Relaxed structures from a DFT study of S on N's site next to Si on Al's site in AlN (P63mc)

They can include metastable forms, forms that only their symmetry keeps from distorting, and reference structures, such as a clean host or a free molecule. Many lattices were held, and may come from another functional. Learned potentials proposed many of the starting structures, and made any amorphous part.

A supercell with the defect (35 Al, 35 N, 1 S and 1 Si atoms), relaxed in r2SCAN:
72
Lattice="-7.7678 -2.6908 -4.9789 7.7678 2.6908 -4.9789 4.6607 -8.0725 4.9789" pbc="T T T"
N -1.565 -0.879 -8.113
N 1.581 -0.882 -8.148
Al 0.013 -1.794 -7.769
N 4.77 0.957 -5.651
N -1.55 -4.551 -5.552
N 1.558 -4.558 -5.566
N 4.651 -4.475 -5.571
N -3.141 -1.787 -5.557
N 3.08 -1.85 -5.627
S 0.146 -1.729 -5.542
Al 1.552 -6.345 -4.977
Al 4.656 -6.258 -4.983
Al -3.087 -3.597 -4.987
Al 3.084 -3.607 -4.988
Al 6.245 1.828 -5.039
Al 0.005 -3.83 -4.878
Al -1.736 -0.776 -4.915
Al 4.578 -0.778 -4.916
Si 2.177 -0.541 -4.755
N -4.665 -6.294 -3.092
N -1.567 -6.274 -3.069
N 1.551 -6.268 -3.082
N 4.646 -6.274 -3.095
N 7.756 -6.287 -3.097
N -3.114 -3.587 -3.096
N 3.106 -3.577 -3.087
N 6.218 -3.603 -3.062
N -1.561 -0.87 -3.076
N 1.577 -0.886 -3.068
N 7.782 -0.926 -3.13
N -0.013 -3.622 -3.025
N 4.728 -0.902 -3
Al -3.111 -7.176 -2.49
Al 3.097 -7.17 -2.503
Al 6.196 -7.184 -2.527
Al -0.005 -7.137 -2.466
Al -4.674 -4.494 -2.529
Al 1.571 -4.488 -2.474
Al 4.659 -4.488 -2.491
Al 7.763 -4.515 -2.462
Al -3.11 -1.791 -2.51
Al -0.007 -1.796 -2.522
Al 3.162 -1.794 -2.47
Al 6.251 -1.816 -2.475
Al 9.322 -1.804 -2.491
Al 4.664 0.905 -2.48
Al -1.6 -4.49 -2.446
N -1.568 -9.847 -0.601
N 6.149 -7.18 -0.647
N -0.028 -7.14 -0.568
N 3.045 -7.132 -0.602
N 7.768 -4.556 -0.564
N -1.612 -4.458 -0.562
N 1.549 -4.473 -0.594
N 4.644 -4.506 -0.595
N 10.897 -4.463 -0.603
N 0.032 -1.788 -0.602
N 3.132 -1.805 -0.596
Al 1.593 -0.88 -0.063
Al -0.035 -8.944 -0.009
Al 4.63 -6.294 -0.013
Al -1.585 -6.248 0.02
Al 1.511 -6.242 0.015
Al 6.21 -3.66 0.011
Al -0.025 -3.603 -0.049
Al 3.106 -3.595 -0.004
Al 7.827 -6.416 0.06
N 1.544 -6.287 1.909
N 4.666 -6.279 1.886
N 7.788 -6.219 1.972
Al 3.11 -7.155 2.496
Al 6.234 -7.13 2.503

A supercell with the defect (35 Al, 35 N, 1 S and 1 Si atoms), relaxed in HSE06:
72
Lattice="-7.7678 -2.6908 -4.9789 7.7678 2.6908 -4.9789 4.6607 -8.0725 4.9789" pbc="T T T"
N -1.566 -0.88 -8.114
N 1.58 -0.882 -8.149
Al 0.012 -1.794 -7.769
N 4.771 0.957 -5.652
N -1.55 -4.552 -5.551
N 1.558 -4.558 -5.566
N 4.65 -4.474 -5.57
N -3.142 -1.787 -5.559
N 3.078 -1.846 -5.623
S 0.149 -1.728 -5.541
Al 1.552 -6.345 -4.977
Al 4.656 -6.258 -4.983
Al -3.087 -3.597 -4.987
Al 3.083 -3.606 -4.988
Al 6.246 1.828 -5.041
Al 0.004 -3.831 -4.877
Al -1.737 -0.777 -4.916
Al 4.581 -0.778 -4.916
Si 2.18 -0.539 -4.753
N -4.665 -6.292 -3.09
N -1.567 -6.273 -3.068
N 1.551 -6.267 -3.082
N 4.646 -6.275 -3.093
N 7.756 -6.287 -3.097
N -3.115 -3.587 -3.096
N 3.107 -3.578 -3.086
N 6.218 -3.604 -3.061
N -1.562 -0.87 -3.076
N 1.577 -0.886 -3.074
N 7.782 -0.925 -3.13
N -0.013 -3.623 -3.025
N 4.729 -0.904 -3.001
Al -3.112 -7.175 -2.489
Al 3.097 -7.171 -2.504
Al 6.196 -7.185 -2.526
Al -0.005 -7.136 -2.465
Al -4.675 -4.493 -2.527
Al 1.571 -4.489 -2.474
Al 4.659 -4.489 -2.491
Al 7.763 -4.515 -2.463
Al -3.11 -1.791 -2.511
Al -0.007 -1.796 -2.526
Al 3.163 -1.794 -2.471
Al 6.252 -1.816 -2.475
Al 9.322 -1.803 -2.491
Al 4.662 0.904 -2.483
Al -1.601 -4.49 -2.446
N -1.568 -9.847 -0.601
N 6.15 -7.184 -0.643
N -0.028 -7.14 -0.568
N 3.044 -7.133 -0.602
N 7.768 -4.555 -0.564
N -1.611 -4.458 -0.562
N 1.549 -4.473 -0.593
N 4.643 -4.507 -0.594
N 10.898 -4.462 -0.602
N 0.033 -1.788 -0.604
N 3.132 -1.805 -0.596
Al -0.024 -3.603 -0.051
Al 1.593 -0.88 -0.064
Al -0.036 -8.945 -0.01
Al 4.63 -6.295 -0.013
Al -1.585 -6.248 0.02
Al 1.511 -6.242 0.015
Al 6.21 -3.661 0.011
Al 3.106 -3.595 -0.003
Al 7.828 -6.413 0.06
N 1.543 -6.286 1.909
N 4.665 -6.279 1.886
N 7.786 -6.218 1.972
Al 3.109 -7.154 2.496
Al 6.234 -7.13 2.502

A supercell with the defect (35 Al, 35 N, 1 S and 1 Si atoms), relaxed in PBEsol:
72
Lattice="-7.7678 -2.6908 -4.9789 7.7678 2.6908 -4.9789 4.6607 -8.0725 4.9789" pbc="T T T"
N -1.568 -0.879 -8.111
N 1.582 -0.881 -8.148
Al 0.013 -1.794 -7.768
N -1.55 -4.55 -5.552
N 1.56 -4.557 -5.566
N 4.651 -4.473 -5.572
N -3.141 -1.79 -5.561
N 3.083 -1.847 -5.626
N 4.764 0.953 -5.649
S 0.168 -1.718 -5.535
Al 1.551 -6.344 -4.977
Al 4.656 -6.257 -4.984
Al -3.087 -3.597 -4.989
Al 3.084 -3.607 -4.99
Al 6.244 1.827 -5.038
Al 0.005 -3.827 -4.876
Al -1.734 -0.779 -4.919
Al 4.585 -0.785 -4.917
Si 2.174 -0.543 -4.75
N -4.664 -6.294 -3.093
N -1.567 -6.273 -3.069
N 1.551 -6.267 -3.082
N 4.645 -6.273 -3.095
N 7.756 -6.287 -3.098
N -3.115 -3.587 -3.097
N 3.106 -3.576 -3.088
N 6.218 -3.604 -3.06
N -1.563 -0.872 -3.075
N 1.57 -0.891 -3.063
N 7.783 -0.927 -3.128
N -0.015 -3.623 -3.02
N 4.73 -0.904 -3.001
Al -3.111 -7.177 -2.491
Al 3.097 -7.17 -2.504
Al 6.195 -7.184 -2.529
Al -0.004 -7.133 -2.464
Al -4.674 -4.494 -2.53
Al 1.572 -4.488 -2.474
Al 4.658 -4.488 -2.492
Al 7.764 -4.515 -2.464
Al -3.113 -1.792 -2.512
Al -0.012 -1.798 -2.52
Al 3.161 -1.793 -2.473
Al 6.254 -1.817 -2.473
Al 9.323 -1.802 -2.49
Al 4.662 0.903 -2.485
Al -1.602 -4.491 -2.446
N -1.569 -9.847 -0.602
N 6.152 -7.18 -0.647
N -0.028 -7.139 -0.567
N 3.045 -7.131 -0.603
N 7.767 -4.557 -0.564
N -1.614 -4.458 -0.56
N 1.55 -4.472 -0.593
N 4.644 -4.506 -0.595
N 10.897 -4.463 -0.602
N 0.03 -1.79 -0.598
N 3.133 -1.805 -0.596
Al 1.593 -0.88 -0.067
Al -0.035 -8.944 -0.012
Al 4.63 -6.294 -0.015
Al -1.585 -6.248 0.021
Al 1.511 -6.241 0.017
Al 6.211 -3.659 0.011
Al -0.025 -3.604 -0.05
Al 3.106 -3.595 -0.004
Al 7.824 -6.406 0.059
N 1.543 -6.287 1.911
N 4.666 -6.28 1.885
N 7.787 -6.216 1.972
Al 3.109 -7.156 2.495
Al 6.234 -7.132 2.5

A supercell with the defect (35 Al, 35 N, 1 S and 1 Si atoms), relaxed in RPBE:
72
Lattice="-7.7678 -2.6908 -4.9789 7.7678 2.6908 -4.9789 4.6607 -8.0725 4.9789" pbc="T T T"
N -1.567 -0.879 -8.109
N 1.583 -0.881 -8.148
Al 0.014 -1.794 -7.767
N 4.767 0.955 -5.65
N 1.56 -4.558 -5.566
N -1.549 -4.549 -5.552
N 4.652 -4.474 -5.572
N 3.081 -1.85 -5.628
N -3.14 -1.79 -5.561
S 0.165 -1.72 -5.535
Al 1.55 -6.345 -4.978
Al 4.657 -6.257 -4.985
Al -3.086 -3.597 -4.989
Al 3.084 -3.608 -4.989
Al 6.245 1.827 -5.037
Al 0.005 -3.827 -4.876
Al -1.732 -0.779 -4.92
Al 4.581 -0.783 -4.916
Si 2.173 -0.544 -4.751
N -4.664 -6.294 -3.092
N -1.567 -6.272 -3.069
N 1.552 -6.266 -3.082
N 4.645 -6.273 -3.095
N 7.756 -6.287 -3.099
N -3.115 -3.587 -3.097
N 3.106 -3.576 -3.088
N 6.219 -3.604 -3.06
N -1.562 -0.872 -3.076
N 1.568 -0.892 -3.063
N 7.783 -0.927 -3.127
N -0.015 -3.622 -3.02
N 4.731 -0.904 -3
Al -3.111 -7.177 -2.491
Al 3.097 -7.17 -2.504
Al 6.196 -7.184 -2.53
Al -0.004 -7.132 -2.464
Al -4.674 -4.494 -2.531
Al 1.572 -4.487 -2.474
Al 4.658 -4.488 -2.492
Al 7.764 -4.516 -2.463
Al -3.113 -1.792 -2.514
Al -0.013 -1.799 -2.52
Al 3.161 -1.792 -2.474
Al 6.255 -1.818 -2.473
Al 9.324 -1.803 -2.49
Al 4.662 0.903 -2.485
Al -1.603 -4.491 -2.445
N -1.568 -9.847 -0.602
N 6.148 -7.18 -0.648
N -0.028 -7.138 -0.567
N 3.045 -7.131 -0.603
N 7.767 -4.559 -0.563
N -1.616 -4.457 -0.559
N 1.549 -4.472 -0.593
N 4.644 -4.505 -0.595
N 10.897 -4.462 -0.602
N 0.031 -1.79 -0.599
N 3.133 -1.805 -0.596
Al 1.593 -0.88 -0.067
Al -0.034 -8.943 -0.013
Al 4.629 -6.293 -0.015
Al -1.586 -6.248 0.021
Al 1.511 -6.241 0.017
Al 6.211 -3.66 0.011
Al -0.026 -3.604 -0.049
Al 3.106 -3.595 -0.005
Al 7.824 -6.411 0.06
N 1.543 -6.287 1.912
N 4.666 -6.28 1.884
N 7.787 -6.215 1.973
Al 3.11 -7.156 2.495
Al 6.235 -7.132 2.499
